Calculated properties

r²SCAN with HSE06 band edges run on PtGe on Si(001) finished: Schottky barrier to the conduction band = 0.551 eV, Schottky barrier to the valence band = 0.568 eV